Computed values

We ran r2SCAN's bands with HSE06's correction to the gap (without spin-orbit coupling) on InGaO3 [R3m, no. 160] (temperature: 300, carriers: electrons, doping: 19) and found that its theoretical band gap of the bands used is 3.15 eV.

We ran r2SCAN's bands with HSE06's correction to the gap (without spin-orbit coupling) on ZnCN2 [I-4m2, no. 119] (temperature: 300, carriers: electrons, doping: 19) and found that its theoretical band gap of the bands used is 4.27 eV.

We ran r2SCAN's bands with HSE06's correction to the gap (without spin-orbit coupling) on Rb2ScInO4 [P2/m, no. 10] (temperature: 300, carriers: electrons, doping: 19) and found that its theoretical band gap of the bands used is 4.37 eV.